molybdenum manganese boride MoMnB2 in I4_1md, #109 by SevenNet-0 (machine-learned potential) -> volume 9.4 Å³/atom
NiAs-type titanium arsenide by SCAN -> density of states within about 0.2 eV of the Fermi level 0.787 states/eV per atom, mean Fermi velocity 2.821 10⁵ m/s
CuGaBTe4 in I-4 by WC -> density of states within about 0.2 eV of the Fermi level 0.395 states/eV per atom
indium monotelluride, free-standing 2D crystal by HSE06@PBE -> ionization potential 5.79 eV
sodium magnesium selenide Na2MgSe2 in Ibam, #72 by LDA -> electron effective mass 0.20 m_e
AuGaSe2 in P3m1 by r2SCAN -> density of states within about 0.2 eV of the Fermi level 0.257 states/eV per atom, mean Fermi velocity 3.418 10⁵ m/s
MgNiGa4 intermetallic in I4/mcm, #140 by PBE -> largest spin moment on one atom 0.000 μB
CuIn intermetallic in Pm-3m, #221, on the lattice of AgIn by WC -> density of states within about 0.2 eV of the Fermi level 0.450 states/eV per atom, mean Fermi velocity 10.99 10⁵ m/s
TeSe in P3_221, #154 by PBE+D3(BJ) -> volume 27.9 Å³/atom
InGa4AlAs6 in Cm by PBE -> volume 25.0 Å³/atom
Ti2Zr2CN3 in R3m, #160 by PBEsol -> formation energy -1.67 eV/atom
SnPb2S2Te in Immm, #71, -1.5% biaxial strain in the (001) plane by PBEsol -> longest distance from Sn to its first shell of neighbours 2.979 Å, strain normal to the (001) plane 1.076 %
Co3Ir intermetallic in Pmm2, #25, +2% biaxial strain in the (001) plane by PBE -> magnetic moment 1.34 μB/atom
TaW4 in Fmmm by EAM (force field) -> volume 16.2 Å³/atom
Sn2SeTe in R-3m, #166, +4.5% uniaxial strain along [1-100], other dimensions held by PBE -> energy relative to the unstrained cell 13.47 meV/atom, uniaxial stress, positive in tension 3.024 GPa
YGa3N4 in P3m1 by PBE -> volume 13.6 Å³/atom